[dielectric-dependent range-separated hybrid r2SCAN] (O₂)_S in free-standing monolayer GaS: favoured charge state q for E_F in the middle of the gap = 0.00 e, stable charge state, max. = 0.00 e, lowest accessible stable charge state q = -1 e
[r2SCAN+rVV10] Fe_S in free-standing monolayer 2H-MoS₂: favoured charge state q for E_F in the middle of the gap = 0.00 e
[rev-vdW-DF2] NO on Te's site in free-standing monolayer 2H-MoTe2: favoured charge state q for E_F in the middle of the gap = 0.00 e
[r2SCAN+rVV10] vacancy of S beside a vacancy of S in the same plane in free-standing monolayer WSSe (Janus 2H): favoured charge state q for E_F in the middle of the gap = 0.00 e
[dielectric-dependent range-separated hybrid r2SCAN] (SH)_Se in free-standing monolayer InSe: favoured charge state q for E_F in the middle of the gap = 1 e, stable charge state, max. = 1 e, lowest accessible stable charge state q = -1 e
[HSE06] K adatom on free-standing monolayer black phosphorus: favoured charge state q for E_F in the middle of the gap = 1 e, stable charge state, max. = 1 e, lowest accessible stable charge state q = 0.00 e
[dielectric-dependent range-separated hybrid r2SCAN] (OH)_S defect in isolated 1L 1T-HfS₂: favoured charge state q for E_F in the middle of the gap = 1 e, stable charge state, max. = 1 e, lowest accessible stable charge state q = -1 e
[HSE06] Au-for-N substitution in a suspended h-BN monolayer: favoured charge state q for E_F in the middle of the gap = 0.00 e, stable charge state, max. = 1 e, lowest accessible stable charge state q = -1 e
[dielectric-dependent range-separated hybrid r2SCAN] freestanding TiS₃ monolayer with one inner S atom replaced by Ti: favoured charge state q for E_F in the middle of the gap = 1 e, stable charge state, max. = 2 e, lowest accessible stable charge state q = 0.00 e
[HSE06] an adatom of Bi on free-standing monolayer 1T-SnSe2 (remark: a further charge may be stable): favoured charge state q for E_F in the middle of the gap = 1 e, stable charge state, max. = 1 e, lowest accessible stable charge state q = 0.00 e
[r2SCAN+rVV10] Ti_Zr in free-standing monolayer 1T-ZrS₂: favoured charge state q for E_F in the middle of the gap = 0.00 e
[r2SCAN+rVV10] Rh_W in free-standing monolayer 2H-WS₂: favoured charge state q for E_F in the middle of the gap = 0.00 e